Computed values

Ta at the Σ9 symmetric tilt grain boundary with [1-10] tilt axis and (114) habit plane in fcc Cu, replacing the most tightly squeezed copper atom, one solute atom for every 1.08 nm²; r2SCAN (remark: this method missed its lab check); impurity segregation energy with respect to the substitutional position in bulk Cu (negative = attractive) 0.10 eV